Formula & Symmetry & Theory & Result \\
\hline
Ba1 Mn2 O7 Si2 & C2/c, No. 15 & r²SCAN+U & density 4.15 g/cm³; energy above competing phases -5 meV/atom \\
In1 La1 Ni5(10-10) slab & P6$_3$/mmc, No. 194 & DFT-r2SCAN & surface energy 1.53 J/m² \\